Simulation summary

Q: What does PBEsol give for PdZn<sub>5</sub>(010) surface (space group Cmmm, orthorhombic) (film thickness 11.5 Å) (remark: doubtful)?
A: The density of states within about 0.2 eV of the Fermi level is 0.265 states/eV per atom.

Task: estimate the r²SCAN result for a neutral H interstitial defect in Mn<sub>2</sub>BiTe (space group P-6m2, hexagonal) (32-atom supercell) (remark: doubtful: it relaxed to a cell whose proportions differ from the given one's by over 8%).
Answer: density of states within about 0.4 eV of the Fermi level 0.395 states/eV per atom, spin polarisation near the Fermi level 22.42 %, net spin moment of the cell 69.85 μB and largest spin moment on one atom 4.436 μB